α-Al₂O₃, interstitial Co atom (Coᵢ), net spin moment: 0 μB for charge -1, 1 μB for charge -2 | HSE06 (remark: a lower electronic state was found; the carrier changes its orbital on the way; one vibration describes it poorly; from an extrapolated curve; such barriers missed their lab check, and real ones can be far lower) | classical electron capture barrier at charge -1 from the configuration coordinate diagram: 1.01 eV | Marcus-theory energy barrier to electron capture, initial charge -1: 0.61 eV | Marcus-theory energy barrier to hole capture, initial charge -2: 1.85 eV
monoclinic HfO₂ (space group P2₁/c, no. 14), Br substituting for O (BrO), 3-coordinate O site, mean O–Hf bond length 2.08 Å, spin-only moments 0 μB (charge +3) and 1 μB (charge +2) | HSE06 (remark: it has rearranged away from the named sites; a lower electronic state was found; one charge is never the lowest (negative U); from an extrapolated curve; such barriers missed their lab check, and real ones can be far lower) | classical electron capture barrier at charge +3 from the configuration coordinate diagram: 0.25 eV